First-principles data

At the LAK on r2SCAN geometries level, an O atom (bonded to 3 In; 3.59 Å from the defect) at an O vacancy holding one H (charge -1; as H on metal; the missing O was bonded to 2 Ga and 1 Zn; nearest metals Ga at 1.9 Å, Zn at 2.1 Å, Ga at 2.7 Å, Ga at 3.1 Å and Zn at 3.4 Å) in amorphous InGaZnO4 (a-InGaZnO4) (remark: such values missed their lab check; a learned potential made the glass; it may ionize in a larger cell; metals trap two of the electrons, and in HSE06 such forms are almost never as stable as charge +1) shows a quadrupole coupling C_Q of ¹⁷O of 4.24 MHz.

According to DFT (r2SCAN), an O atom (bonded to 1 In, 1 Ga and 2 Zn; to 1 Ga and 2 Zn without the defect; 3.64 Å from the defect) at interstitial H (charge +1; as a hydroxyl; nearest metals Zn at 2.4 Å, In at 2.6 Å, In at 2.6 Å, Ga at 2.9 Å and Ga at 3.0 Å) in amorphous multicomponent oxide with In, Ga and Zn cations in a mole ratio of 1:2:1 (remark: such values missed their lab check; a learned potential made the glass) has a quadrupole coupling C_Q of ¹⁷O of 3.65 MHz and a field-gradient asymmetry η of 0.72.